Calculated properties

## baddeleyite-type HfO<sub>2</sub>, Ca–N defect pair (Ca<sub>Hf</sub>–N<sub>O</sub>), charge +3, on the O site with 3 Hf at 2.04 to 2.14 Å, atom: N with 3 O at 1.40 to 1.46 Å and 3 Hf at 2.61 to 2.69 Å, part of the defect
PBEsol ΔSCF on r2SCAN geometries results
remark: such values missed their lab check
N 1s core-level binding energy shift relative to substitutional N on the O site in charge state -1: 8.89 eV

## SrF2(111), reaction Sr(TMEDA)* + 2 F* → Sr vacancy + SrF2(TMEDA)(g) (TMEDA = tetramethylethylenediamine) at a top Sr atom (originally bonded to 7 F), 1.29 nm² cell
RPBE//r2SCAN+rVV10 results
remark: not checked against measurements
energy required for desorption of the etch product: 3.87 eV

## reaction Co(CO)<sub>2</sub>* → Co(CO)* + CO* on Al/Co-terminated CoAl(110) precovered with 6.6 CO per nm², 0.91 nm² surface supercell
rev-vdW-DF2 results
remark: this method missed its lab check on clean surfaces' barriers; the program warned about an electronic state; the layer rearranges into a higher form than its reference, and a lower one may exist
activation energy from the adsorbed reactant: 0.87 eV

## cubic InP [F-43m], F interstitial at the In-core 30° Shockley partial dislocation, Burgers vector 1/6⟨112⟩, line along ⟨110⟩, glide plane (111), core structure: glide set, with its core atoms paired along the line, one defect per 16.7 Å of line
HSE06 on r2SCAN geometries results
remark: the same calculation in r2SCAN missed its lab check in Si; includes the potential of a charged line, which depends on the cell
binding energy of the defect to the dislocation, positive for attraction, Fermi level 65% of the way from VBM to CBM, charge state +1 at the core vs -1 in the bulk: 1.57 eV
segregation energy to the dislocation for charge state +1, sign chosen so that positive means attraction: 2.57 eV

## individual Pd adatom at the Ag(111) B-step with triangular microfacets
RPBE results
E(step foot) − E(terrace): -0.586 eV

## the aqueous cleavage of the Ge-O bond of Ge(GeH3)3-OH (a cluster model of germanium) by acid hydrolysis with H3O⁺, 3 further explicit waters, etchant at 1 mol/L, associative path
ωB97M-V/SMD//B3LYP-D4 results
remark: this method missed its lab check; the vibrations don't confirm a saddle
activation free energy at 25 °C (largest rise from the reactants or any earlier minimum): 32.0 kJ mol⁻¹
log10(k<sub>Eyring</sub>/s⁻¹) per bond at 25 °C with 1 mol/L etchant: 7.2
log10 k<sub>Eyring</sub> (second order, per bond, k in L mol⁻¹ s⁻¹, dilute limit, 25 °C): 7.2

## pristine Al(111), C atom (in C12H10Co2O6; bonded to C, O and Co, and to Al of the surface; one of 2 alike) of reacted dicobalt hexacarbonyl tert-butylacetylene (rearranged), coverage = 0.91/nm2
PBEsol ΔSCF on r2SCAN+rVV10 geometries results
remark: its lab check passed, but had no case like this; other products may be lower
C 1s binding energy (referenced to the Fermi level, calibrated to one measured line): 285.15 eV

## an O vacancy holding one H in amorphous In-Sn oxide (In:Sn = 1:1), charge +1, with H bonded to Sn at 1.84 Å, Sn at 2.19 Å, In at 2.32 Å, and 2.50 Å from the nearest O
DFT (r2SCAN) results
remark: a learned potential made the glass; this method's wavenumbers just missed their lab check
highest harmonic vibrational frequency of H: 1531 cm-1
net charge on H by Bader partitioning: -0.51 e

## hydroxylated α-cristobalite SiO<sub>2</sub>(101) (single silanols, 4.9 OH/nm²), band of the Si-O stretch of O bonded to Si and Zn (one mode per cell) at the reacting site after the step O-SiMe3* + ZnEt2 → O-ZnEt* + SiMe3Et (earlier: SiMe3(NMe2) binds at O-H and loses NMe2 as HNMe2), 1.6 nm² supercell
r2SCAN+rVV10 results
remark: not checked against measurements; the product may have lower forms
per-cell infrared absorption intensity for light polarized normal to the surface: 180 km/mol

## the reaction (CH3)3CNH2* → CH3C(CH2)(CH3)NH2* + H* on Mo(110) precovered with 2.9 (CH3)3CN per nm², 1.75 nm² cell
optB88-vdW//rev-vdW-DF2 results
remark: the same calculation in rev-vdW-DF2 missed its lab check on clean surfaces' barriers; the clean surface's cell may differ in width
transition-state destabilization relative to the clean surface, both energies referenced to the gas (positive = less stable): 1.01 eV

## (001)-oriented polar orthorhombic Hf<sub>0.5</sub>Zr<sub>0.5</sub>O<sub>2</sub> (space group Pca2_1) between short-circuited titanium-terminated TiN(111) electrodes, 8 cation planes thick, ordered alloy, rock-salt TiN strained to fit the film, abrupt single-domain model, polarization counted from cubic fluorite, with 1/6 O removed for each outermost cation at its top interface, at the bottom electrode
TASK on r2SCAN+rVV10 geometries results
remark: the same calculation in r2SCAN+rVV10 missed its lab check; a band edge is near the Fermi level in r2SCAN+rVV10, so carriers may spill into the film; electrons in the film probably pin an interface's barrier; includes any change in the interface's bonding
electron barrier with polarization pointing away from the electrode minus that with it pointing toward the electrode: 0.55 eV

## •As≡Ga3 dangling bond with an added H, near the interface of HfO<sub>2</sub> on GaAs(110), lower GaAs (110) face against HfO<sub>2</sub>, interface 2, 1.1 Å into GaAs
hybrid DFT (HSE06) results
remark: one site in one model; the passivant doesn't stay bonded at the defect; the defect moves or rebonds away from this site; its depth differs with its charge
integrated spin density in charge state -1: 1 μ_B
largest Hirshfeld atomic magnetic moment, on As, in charge state -1: 0.63 μ_B